Simulation summary

(001)-oriented FeHfGe surface in I4/mmm, 13.1-Å-thick slab | optB86b-vdW | magnetic moment per atom: 0.53 Bohr magnetons per atom
(101)-oriented Al4Ti2Hf surface in I4/mmm, 16.6-Å-thick slab | r2SCAN+SOC | theoretical electronic band gap: 0.00 eV
Ta2AlScO8 in P2/m, neutral vacant oxygen site (Va_O) (next to 2 Sc and 1 Ta), simulation box of 24 atoms | DFT (PBEsol) | theoretical widest band gap in the vicinity of the Fermi level: 2.063 eV | theoretical gap between the highest occupied and lowest unoccupied levels: 0.000 eV
(100)-oriented NbHfLaN3 surface in P21/m, 5.6-Å-thick slab | DFT (r2SCAN) | average nearest-neighbor distance ⟨dNN⟩: 2.151 angstrom | film thickness (nucleus to nucleus): 4.081 angstrom | shortest interatomic distance d_min: 2.044 angstrom
Hf3Pt4Si4 in C2/m, Ni substituting for Si (next to 3 Hf and 6 Pt), 1 in 12 | DFT (r2SCAN) | substitution energy E_sub: 1.42 eV
HfSb in P213 | hybrid DFT (HSE06) | theoretical electronic band gap: 0.00 eV
W2SrO6 in C2/m | hybrid DFT (HSE06) | atomic volume: 14.0 Å³ per atom
BaPtGa3 in I4mm | DFT (PBEsol) | electronic DOS in a window of about ±0.4 eV centered on the Fermi energy: 0.491 states/eV per atom
(100)-oriented MgCaP surface in I4/mmm, 8.2-Å-thick slab | hybrid DFT (HSE06) (remark: doubtful: it includes the strain energy of another functional's geometry) | surface formation energy: 0.94 J m-2
Ga2Ca2Sr in P4/mbm | BLYP (remark: doubtful) | electronic DOS in a window of about ±0.2 eV centered on the Fermi energy: 0.652 states/eV per atom
CoHf2Si2 in C2/m, bismuth-for-silicon substitution (Bi_Si) (next to 3 Co, 5 Hf and 1 Si), 1 in every 12 substituted | DFT (PBEsol) | electronic DOS in a window of about ±0.4 eV centered on the Fermi energy: 0.581 states/eV per atom
InNaSi2O6 clinopyroxene | hybrid DFT (HSE06) | theoretical electronic band gap: 5.58 eV
PtNi2F8, (001)-cut slab, ≈8-Å-thick layer with the outermost F substituted by H, indices in the ordered crystal's lattice basis | hybrid DFT (HSE06) | theoretical electronic band gap: 4.71 eV
Cu6PdPt in P4/mmm, manganese-for-palladium substitution (Mn_Pd), 1 in every 4 substituted | r2SCAN+rVV10 | electronic DOS in a window of about ±0.4 eV centered on the Fermi energy: 0.342 states/eV per atom | electron spin polarization in an energy window around EF: -7.44 % | total magnetic moment per cell: 4.735 μB | maximum site-projected spin moment: 4.122 μB
HfRuRhIn in F-43m, neutral Rh-on-Hf antisite, 32-atom cell, from the pure elements | DFT (PBEsol) | formation enthalpy: 3.08 eV
Fe3Si in P63/mmc, (0001) surface, 4.1 Å film | HSEsol | theoretical electronic band gap: 0.00 eV [measured: bulk Fe3Si (Fm-3m): band gap 0 eV (metallic, no gap)]
Ru2PtNiAl4 in P4/mmm, (110) surface, 8.5 Å film | DFT (PBEsol) | surface formation energy: 2.09 J m-2
HgZnSn2Sb4 in Ama2 | DFT (PBEsol) | atomic volume: 32.8 Å³ per atom
TiLi2Cs2O4 in P-1, neutral vacant oxygen site (Va_O) (site 3 of 4), simulation box of 36 atoms | DFT (r2SCAN) | mean radial displacement of the defect's first coordination shell (positive outward): 0.140 angstrom | greatest distance moved by any host atom: 0.189 angstrom
(11-20)-oriented RuRbF6 surface in R-3m, 3.9-Å-thick slab | DFT (r2SCAN) | surface formation energy: 0.12 J m-2
GaAlS3 in R32, neutral Al interstitial, 70-atom cell | DFT (PBEsol) | theoretical widest band gap in the vicinity of the Fermi level: 1.126 eV | theoretical gap between the highest occupied and lowest unoccupied levels: 0.000 eV
Rh8La3Sr in R3m | DFT (r2SCAN) | lattice parameter a: 5.419 angstrom | c-axis length: 26.52 angstrom
In6Se5S in P3m1, gallium-for-indium substitution (Ga_In) (site 2 of 6), 1 in every 18 substituted | vdW-DF3-opt2 (remark: doubtful: it includes the strain energy of another functional's geometry) | substitution energy E_sub: -0.07 eV
Ti2Si3C5 in Imm2, neutral hydrogen interstitial (H_i), relative to the pure elements, supercell of 50 atoms | DFT (LDA) (remark: doubtful: it includes the strain energy of another functional's geometry) | formation enthalpy: 0.05 eV